Computed values

Q: What does LAK with a full core hole on r2SCAN geometries give for an O atom (neighbours Ga at 1.92 Å (which has 5 O), In at 2.09 Å (5 O), In at 2.18 Å (6 O)) in amorphous indium-gallium oxide (2:1 In:Ga) (defect-free, quenched sample 4, 1 eV broadening, energy scale calibrated to ZnO's measured peak) (remark: such values missed their lab check; a learned potential made the glass)?
A: The onset of the O K-edge absorption (where the cross-section reaches 0.25 Mb) is 531.39 eV, the centroid of the O K-edge absorption (over 528 to 548 eV) is 538.28 eV, the peak energy of the O K-edge absorption (1st of 2 peaks) is 534.1 eV and the peak energy of the O K-edge absorption (2nd of 2 peaks) is 538.8 eV.

Task: estimate the LAK with a full core hole on r2SCAN geometries result for an O atom (neighbours Ga at 1.77 Å (which has 4 O), Ga at 1.78 Å (4 O); 2.84 Å from the defect) at an O vacancy (charge +2; the missing O was bonded to 3 Ga; nearest metals Ga at 2.2 Å, Ga at 2.4 Å, Ga at 2.5 Å, Ga at 2.5 Å and Ga at 2.8 Å) in amorphous gallium-zinc oxide (5:1 Ga:Zn) (1 eV broadening, energy scale calibrated to ZnO's measured peak) (remark: such values missed their lab check; a learned potential made the glass; includes a lasting rearrangement of the glass).
Answer: onset of the O K-edge absorption (where the cross-section reaches 0.25 Mb) 531.34 eV, centroid of the O K-edge absorption (over 528 to 548 eV) 538.32 eV, peak energy of the O K-edge absorption (1st of 5 peaks) 533.7 eV, peak energy of the O K-edge absorption (2nd of 5 peaks) 535.3 eV, peak energy of the O K-edge absorption (3rd of 5 peaks) 540.6 eV and peak energy of the O K-edge absorption (4th of 5 peaks) 542.7 eV

Q: What does LAK with a full core hole on r2SCAN geometries give for an O atom (neighbours Zn at 1.91 Å (which has 3 O), Ga at 1.93 Å (4 O), Zn at 2.12 Å (4 O), In at 2.26 Å (5 O); 2.48 Å from the defect) at an O vacancy (charge +2; the missing O was bonded to 2 In and 1 Zn; nearest metals In at 2.2 Å, In at 2.4 Å, Zn at 2.6 Å, Zn at 3.7 Å and Zn at 3.7 Å) in low-density non-crystalline InGaZnO4 (mass density 5.53 g/cm³) (1 eV broadening, energy scale calibrated to ZnO's measured peak) (remark: such values missed their lab check; a learned potential made the glass)?
A: The onset of the O K-edge absorption (where the cross-section reaches 0.25 Mb) is 531.95 eV, the centroid of the O K-edge absorption (over 528 to 548 eV) is 538.21 eV, the peak energy of the O K-edge absorption (1st of 2 peaks) is 535.0 eV and the peak energy of the O K-edge absorption (2nd of 2 peaks) is 539.1 eV.

Task: estimate the r2SCAN with half a core hole result for an O atom (neighbours Ga at 1.91 Å (which has 5 O), Ga at 1.93 Å (4 O), In at 2.21 Å (6 O), In at 2.35 Å (5 O); 2.06 Å from the defect) at an O vacancy (charge +2; the missing O was bonded to 1 In and 2 Ga; nearest metals In at 1.9 Å, Ga at 2.0 Å, Ga at 2.1 Å, In at 3.3 Å and In at 3.4 Å) in amorphous indium-gallium oxide (1:2 In:Ga) (1 eV broadening, energy scale calibrated to ZnO's measured peak) (remark: such values missed their lab check; a learned potential made the glass; includes a lasting rearrangement of the glass).
Answer: onset of the O K-edge absorption (where the cross-section reaches 0.25 Mb) 532.42 eV, centroid of the O K-edge absorption (over 528 to 548 eV) 538.87 eV, peak energy of the O K-edge absorption (1st of 2 peaks) 534.8 eV and peak energy of the O K-edge absorption (2nd of 2 peaks) 536.6 eV